Simulation summary

Q: What does r²SCAN give for a neutral V_Mg center in Au4 Mg2 Sc1 Sr1 (R-3m) (calculated in a cell of 32 atoms)?
A: The average nearest-neighbor outward relaxation at the defect site is 0.050 Å and the largest displacement of a host atom is 0.449 Å.

Task: estimate the r²SCAN result for Cr3HfTi2N6 (P3m1).
Answer: unit-cell parameter a 3.033 Å and c-axis length 14.47 Å